[transition-state theory on optB88-vdW//r2SCAN+rVV10] W(110) (clean surface), tetraisopropoxohafnium adsorbed on a full inhibitor layer of butanethiol (bound by BuSH → C4H9S* + ½ H2; 6.1 per nm²), less one molecule per cell,, in-plane cell area 1.48 nm² (remark: not checked against measurements; the reference layer relaxed to a lower form; with estimated vibrations): log10 of the rate constant for non-dissociative desorption in s⁻¹ at 150 °C = 8.7, log10 of the rate constant for non-dissociative desorption in s⁻¹ at 250 °C = 10.9, log10 of the rate constant for non-dissociative desorption in s⁻¹ at 350 °C = 12.3
[transition-state theory on rev-vdW-DF2//r2SCAN+rVV10] Co(0001) (clean surface), reaction [C4H9S]* + MoCl5 → Cl* + [C4H9S]MoCl4 at a full inhibitor layer of butanethiol (bound by BuSH → C4H9S* + ½ H2; 6.1 per nm²), lateral cell area 1.47 nm², under 10 Pa of gas (remark: not checked against measurements; a higher saddle may lie on the way; an inhibitor lifts off the surface, over an unknown barrier; from a constrained structure, not a true saddle; includes a rearrangement of the surface; the top may be a constrained point on the way into the layer; with estimated vibrations): log k_b (base 10, backward reaction, s⁻¹) at 400 °C = -2.4, log10 of the reaction probability per impingement at T = 400 °C = -20.4
[transition-state theory on HSE06-D3(BJ)//r2SCAN+rVV10] amorphous Al2O3 with 7.2 OH per nm², reaction [C5H7O2]* + Hf(NMe2)4 → NMe2* + [C5H7O2]Hf(NMe2)3* (Hf(NMe2)4 = tetrakis(dimethylamido)hafnium) at a full inhibitor layer of acetylacetone (enol) (bound by Hacac + OH* → C5H7O2* + H2O; 3.6 per nm²), 1.11 nm² cell, gas at 10 Pa (remark: not checked against measurements; from a constrained structure, not a true saddle; one patch of a glass that a learned potential made; the product can fall back, so it assumes a further step that takes 1 s; the slab has a lower form; the top may be a constrained point on the way into the layer; with estimated vibrations): common logarithm of the net per-site reaction rate in s⁻¹ at 150 °C, competition from other reactions ignored = -27.2, common logarithm of the net per-site reaction rate in s⁻¹ at 250 °C, competition from other reactions ignored = -23.0
[transition-state theory on r2SCAN+rVV10] bare TiN(100), reaction Mo(CO)6 → Mo(CO)5* + CO* at a full inhibitor layer of butyltrihydroxysilane (bound by Si(nBu)(OH)3 → SiC4H11O3* + ½ H2; 5.6 per nm²), less one molecule per cell,, 1.78 nm² cell, gas at 10 Pa (remark: not checked against measurements; a surface atom is drawn up, over an unknown barrier; from a constrained structure, not a true saddle; its electronic state is in doubt; with estimated vibrations): log10 of the first-order pre-exponential factor for reaction of the adsorbed species in s⁻¹ at 250 °C = 10.6, log10 of the rate constant from the adsorbed state in s⁻¹ at 250 °C = -45.8
[optB88-vdW//r2SCAN+rVV10] a-SiO2 with an OH site density of 4.1 sites/nm², reaction [C2F3O2]* + HfCp(NMe2)3 → NMe2* + [C2F3O2]Hf(C5H5)(NMe2)2 (HfCp(NMe2)3 = (cyclopentadienyl)tris(dimethylamido)hafnium) at a full inhibitor layer of CF3COOH (bound by CF3COOH + OH* → C2O2F3* + H2O; 3.4 per nm²), less one molecule per cell,, in-plane cell area 1.45 nm² (remark: not checked against measurements; one patch of a glass that a learned potential made; the slab has a lower form): transition-state energy relative to the separated reactants = 0.45 eV, energy barrier with respect to the adsorbed state = 1.55 eV, reaction energy before product desorption, relative to the separated reactants = -1.76 eV, reaction energy between isolated reactants and isolated products = -0.79 eV
[transition-state theory on optB88-vdW//r2SCAN+rVV10] bare Cu(111), reaction [C5HF6O2]* + Ru(tmm)(CO)3 → [C5HF6O2]Ru(tmm)(CO)2* + CO (Ru(tmm)(CO)3 = tricarbonyl(trimethylenemethane)ruthenium) at a full inhibitor layer of hexafluoroacetylacetone (enol) (bound by Hhfac → C5HO2F6* + ½ H2; 2.7 per nm²), 1.48 nm² cell, gas at 10 Pa (remark: not checked against measurements; an unconfirmed saddle; the separated products may be too high; with estimated vibrations): common logarithm of the net per-site reaction rate in s⁻¹ at 150 °C, competition from other reactions ignored = -22.3, common logarithm of the net per-site reaction rate in s⁻¹ at 250 °C, competition from other reactions ignored = -18.3, common logarithm of the net per-site reaction rate in s⁻¹ at 350 °C, competition from other reactions ignored = -15.5
[transition-state theory on optB88-vdW//r2SCAN+rVV10] a-HfO2 with an OH site density of 6.7 sites/nm², reaction O-H* + HfCp(NMe2)3 → O-Hf(C5H5)(NMe2)2* + HNMe2 (HfCp(NMe2)3 = (cyclopentadienyl)tris(dimethylamido)hafnium) at a full inhibitor layer of benzotriazole (bound by benzotriazole + OH* → C6H4N3* + H2O; 4.2 per nm²), lateral cell area 1.19 nm², under 10 Pa of gas (remark: not checked against measurements; a surface atom is drawn up, over an unknown barrier; from a constrained structure, not a true saddle; one patch of a glass that a learned potential made; the final products' energy is unknown; with estimated vibrations): common logarithm of the net per-site reaction rate in s⁻¹ at 150 °C, competition from other reactions ignored = -45.9, common logarithm of the net per-site reaction rate in s⁻¹ at 250 °C, competition from other reactions ignored = -38.5, common logarithm of the net per-site reaction rate in s⁻¹ at 350 °C, competition from other reactions ignored = -33.4
[HSE06-D3(BJ)//r2SCAN+rVV10] amorphous Si3N4 film surface with NH2 and NH site densities of 4.3 and 4.3 nm⁻², respectively, reaction [C8H18O3P]* + Mo(CO)6 → [C8H18O3P]Mo(CO)5* + CO at a full inhibitor layer of octylphosphonic acid (bound by OctPO3H2 + NH2* → PC8H18O3* + NH3; 4.3 per nm²), in-plane cell area 1.16 nm² (remark: not checked against measurements; from a constrained structure, not a true saddle; its edge-sharing tetrahedra may be unusually reactive; one patch of a glass that a learned potential made; the slab has a lower form): transition-state energy relative to the separated reactants = 4.34 eV, energy barrier with respect to the adsorbed state = 4.86 eV
[HSE06-D3(BJ)//r2SCAN+rVV10] a-WO3 with 4.1 OH/nm² (W native oxide model), reaction O-[C6H11]* + HfCl4 → O-HfCl3* + [C6H11]Cl at a full inhibitor layer of 3-hexyne (bound by hexyne + H* → C6H11*; 2.7 per nm²), in-plane cell area 1.46 nm² (remark: not checked against measurements; one patch of a glass that a learned potential made): reaction energy before product desorption, relative to the separated reactants = 0.04 eV
[transition-state theory on optB88-vdW//r2SCAN+rVV10] (2×1) oxygen-covered Mo(110) surface (½ ML in threefold sites), reaction [C4H9S]* + Ru(EtCp)2 → EtCp* + [C4H9S]Ru(EtCp) (Ru(EtCp)2 = bis(ethylcyclopentadienyl)ruthenium) at a full inhibitor layer of butanethiol (bound by BuSH → C4H9S* + ½ H2; 5.0 per nm²), less one molecule per cell,, lateral cell area 1.82 nm², under 10 Pa of gas (remark: not checked against measurements; a higher saddle may lie on the way; from a constrained structure, not a true saddle; the reference layer relaxed to a lower form; with estimated vibrations): common logarithm of the net per-site reaction rate in s⁻¹ at 150 °C, competition from other reactions ignored = -34.0, common logarithm of the net per-site reaction rate in s⁻¹ at 250 °C, competition from other reactions ignored = -26.8, common logarithm of the net per-site reaction rate in s⁻¹ at 350 °C, competition from other reactions ignored = -22.2
[transition-state theory on rev-vdW-DF2//r2SCAN+rVV10] amorphous MoO3, OH coverage 4.1 nm⁻² (native MoOx model), reaction O-[C4H12NSi]* + MoO2Cl2 → O-MoO2Cl* + [C4H12NSi]Cl at a full inhibitor layer of bis(dimethylamino)dimethylsilane (bound by SiMe2(NMe2)2 + H* → SiC4H12N* + C2H7N; 2.0 per nm²), less one molecule per cell,, lateral cell area 1.46 nm², under 10 Pa of gas (remark: not checked against measurements; one patch of a glass that a learned potential made; with estimated vibrations): log10 of the rate constant from the adsorbed state in s⁻¹ at 400 °C = 2.0
[transition-state theory on rev-vdW-DF2//r2SCAN+rVV10] Ru(0001) (clean surface), reaction [C8H17O3P]H* + HfCp(NMe2)3 → [C8H17O3P]Hf(C5H5)(NMe2)2* + HNMe2 (HfCp(NMe2)3 = (cyclopentadienyl)tris(dimethylamido)hafnium) at a full inhibitor layer of octylphosphonic acid (bound by OctPO3H2 → PC8H18O3* + ½ H2; 5.7 per nm²), less one molecule per cell,, lateral cell area 1.57 nm², under 10 Pa of gas (remark: not checked against measurements; from a constrained structure, not a true saddle; the final products' energy is unknown; the reference layer relaxed to a lower form; with estimated vibrations): common logarithm of the net per-site reaction rate in s⁻¹ at 150 °C, competition from other reactions ignored = -85.8, common logarithm of the net per-site reaction rate in s⁻¹ at 250 °C, competition from other reactions ignored = -70.7, common logarithm of the net per-site reaction rate in s⁻¹ at 350 °C, competition from other reactions ignored = -60.5
[HSE06-D3(BJ)//r2SCAN+rVV10] (0001) surface of wurtzite CoO bearing 5.7 bridging OH groups per square nanometre, representing cobalt native oxide, reaction C6H11* + H2O → C6H12O + H* at a full inhibitor layer of 3-hexyne (bound by hexyne + H* → C6H11*; 2.8 per nm²), in-plane cell area 1.40 nm² (remark: r2SCAN+rVV10 missed its lab check on layers' densities and losses; a higher saddle may lie on the way; a lower path may exist): transition-state energy relative to the separated reactants = 1.48 eV
[rev-vdW-DF2//r2SCAN+rVV10] Ir(111) (clean surface), reaction Ru(EtCp)2 → Ru(EtCp)* + EtCp* (Ru(EtCp)2 = bis(ethylcyclopentadienyl)ruthenium), in-plane cell area 1.02 nm² (remark: not checked against measurements): reaction energy from the separated reactants to the adsorbed products, with the surface annealed = -2.89 eV